First-principles data

[HSE06+D3(BJ)] rhombohedral Sb2Se3 (R-3m), sheet, 1 layer: calculated energy band gap = 1.04 eV; vs measured: bulk Sb2Se3 (orthorhombic, Pnma): band gap 1.2 eV
[LDA] monoclinic V₂CdMnO₇ (C2, No. 5): calculated energy band gap = 0.75 eV